amorphous SiO$_2$ with 4.1×10¹⁴ OH/cm², reaction C5H9O2* + H2 → tBuCOOH + H* at a full inhibitor layer of pivalic acid (bound by tBuCOOH + OH* → C5H9O2* + H2O; 2.8 per nm²), supercell area of 1.45 nm² / HSE06-D3(BJ)//r²SCAN+rVV10 (remark: r2SCAN+rVV10 missed its lab check on layers' densities and losses; one patch of a glass that a learned potential made; the slab has a lower form) / activation barrier from the adsorbed state 1.90 eV / E$_{TS}$ − E(separated reactants) 1.77 eV / reaction energy to the adsorbed products, relative to the separated reactants 0.46 eV / reaction energy including product desorption, relative to the separated reactants 1.02 eV / energy cost of desorbing the volatile by-product 0.56 eV
zinc blende Ge$_{0.5}$Si$_{0.5}$ in F-43m, no. 216, I$_{Ge}$ center / DFT-HSE06 / zero-phonon transition energy for electron capture by the q = +2 defect 0.75 eV / reorganization energy for electron capture by the q = +2 defect 0.03 eV / luminescence peak if a centre of charge +2 captures an electron radiatively 0.72 eV / luminescence band width at 300 K for capture of an electron by the defect with charge +2 0.10 eV
Cl on O's site in amorphous InGaZnO4 (cooled at 270 K/ps), at an O site originally bonded to Ga at 1.83 Å, Zn at 2.02 Å, In at 2.14 Å, In at 2.21 Å, Fermi level at the conduction band minimum, against ½Cl2 and ½O2 / HISS (remark: a learned potential made the glass; not checked against measurements; one site in one model; includes a lasting rearrangement of the glass) / formation energy in charge state -1 3.82 eV
reaction Al(CH3)2(Cp)* → Al(CH3)(Cp)* + CH3* on Al-terminated θ-CuAl2(001) / RPBE//rev-vdW-DF2 / apparent activation barrier, referenced to the gas-phase reactant 0.44 eV
wurtzite-type Ga$_{0.75}$Sc$_{0.25}$N with gadolinium substituted on 4.17% of the cation sites, σ = 0, single SQS configuration, Ga$_{34}$Sc$_{12}$Gd$_2$N$_{48}$ / DFT-PBEsol (remark: not checked against measurements) / electromechanical coupling coefficient k_t² 8.7 %
bixbyite In$_2$O$_3$, Cl$_{O}$ center, dopant-favourable growth limit, (Δμ_Cl, Δμ_O) = (-1.86, -3.01) eV with respect to the elements / r²SCAN with HSE06 band edges (remark: not converged with the cell's size; not checked against measurements) / E$_{form}$ at the VBM (q = +1) -1.15 eV / formation energy with the Fermi level at midgap 0.16 eV
RuCp2 adsorbed on fluorinated β-Ga2O3(010), with 2.9 terminal F and 8.7 bridging F per nm², intact molecule, surface coverage 0.73 nm^-2 / RPBE-D3//r²SCAN+rVV10 (remark: not checked against measurements; the surface is metastable, as it has a lower form; a bond of the surface opens) / adsorbate binding energy E$_b$ (more negative = stronger binding) -1.22 eV
tetragonal (P42/nmc) ZrO2 with Ca on 3.12% of the cation sites, compensating vacancies on 1.56% of the O sites and uncompensated vacancies on 1.56% of the O sites, stress-free, one quasi-random Zr31CaO62 cell / DFT (LDA) (remark: not checked against measurements) / shortest cell edge in the pseudocubic setting 5.036 angstrom / intermediate pseudocubic lattice constant 5.039 angstrom / long-axis lattice parameter of the pseudocubic cell 5.099 angstrom
gaseous AlMeCl2(PH3) / PBE0-D3(BJ) / magnitude of the dipole moment 5.05 D / HOMO eigenvalue -8.04 eV / calculated energy difference between the LUMO and the HOMO 7.24 eV / ZPE correction to the electronic energy 172.7 kJ mol⁻¹ / molar entropy under standard conditions of pressure, 298 K 408 J/(mol K) / ω of the strongest IR band (harmonic) 522 cm-1
inward diffusion of H at the Mo(110) surface, the most weakly bound atom of an adsorbed layer of 14.3 H atoms/nm² (8 per cell), with the others left on the surface, from its most stable site up to 2.15 Å deep to that 2.15 to 4.3 Å deep / RPBE on rescaled rev-vdW-DF2 geometries (remark: not checked against measurements) / zero-point-exclusive overall barrier height 0.42 eV
monoclinic ordered Hf$_{0.5}$Zr$_{0.5}$O$_2$ in Pc, no. 7, W$_{Hf}$ center, spin-polarized, total moment 2 μB at charge state -2 and 1 μB at charge state -3 / DFT-r2SCAN (remark: one charge is never the lowest (negative U); the host also self-traps holes; such energies were too low in their lab check) / vertical emission energy for recombination of a valence band hole with the defect in charge state -3 2.99 eV
polar orthorhombic (Pca21) Hf0.5Zr0.5O2 with Gd on 6.25% of the cation sites and compensating vacancies on 1.56% of the O sites, (111) film at -2% biaxial strain, one quasi-random Hf15Zr15Gd2O63 cell, uniform polarization reversal with the polar and spacer layers swapping roles / DFT-r2SCAN (remark: the same calculation in r2SCAN+rVV10 missed its lab check; real films switch at far lower fields) / theoretical intrinsic coercivity from the steepest slope of the polarization-reversal path, forward 4.8 MV/cm / intrinsic E$_c$ from the steepest slope of the path (backward) 6.3 MV/cm
hydroxylated monoclinic HfO2(-111), with 2.3 terminal OH and 2.3 bridging OH per nm², after replacing 4.6 OH per nm² by Cl, reaction OH(surface) + HCl(g) → Cl(surface) + H2O(g), 1.31 nm² cell / RPBE//r²SCAN+rVV10 (remark: not checked against measurements) / coverage-averaged reaction energy, 0 → this coverage -0.16 eV / average ΔE of reaction over the coverage range from 3.1 per nm² to the present coverage 0.06 eV
clean β-Si$_3$N$_4$(0001) surface, S atom (bonded to H and C, and to Si of the surface) of intact adsorbed EtSH, surface coverage 0.67 nm⁻² / r²SCAN+rVV10 (remark: the surface is metastable, as it has a lower form; at best metastable, as a reacted form is lower) / sulfur–hydrogen bond length 1.35 angstrom / sulfur–carbon bond length 1.84 angstrom / length of the S-Si bond to the substrate 2.28 angstrom / height above the topmost non-hydrogen atom of the adsorbate-free surface 1.5 angstrom
wurtzite AlN in P6$_3$mc, no. 186, Na$_{Al}$ center, lowest formation energy configuration for each q / DD-r²SCAN (remark: not checked against measurements) / minimum eigenvalue of the elastic dipole tensor P(q = -2), electron chemical potential at the VBM (positive for a defect that expands the host) -0.9 eV / second-largest principal value of the elastic dipole tensor P$_{ij}$ at q = -2 with the Fermi level at the valence band edge (positive sign for expansion) 22.9 eV / maximum principal elastic dipole, charge -2, E$_F$ − E$_{VBM}$ = 0 (positive for expansion) 22.9 eV
amorphous In-Ga-Zn oxide (In:Ga:Zn = 3:1:2), O atom (bonded to 3 In; to 4 In without the defect; 3.98 Å from the defect) at an O vacancy holding two H (charge 0; as two H on metals; the missing O was bonded to 1 In, 1 Ga and 2 Zn; nearest metals Zn at 1.9 Å, Ga at 1.9 Å, Zn at 2.2 Å, In at 2.8 Å and Ga at 3.4 Å) / LAK on r²SCAN geometries (remark: such values missed their lab check; a learned potential made the glass; the sign means little, as η is near 1) / ¹⁷O C_Q -2.71 MHz